Calculated properties

formula; symmetry; system; theory; remark; interatomic separation r(Cu-Al) for the 3 Al atoms closest to Cu [angstrom]; interatomic separation r(Cu-Sb) for the 3 Sb atoms closest to Cu [angstrom]
AlSb; F-43m; point defect Cu_i, net charge +1 e; DFT (PBEsol); its small supercell probably lowers the symmetry; 2.62; 2.62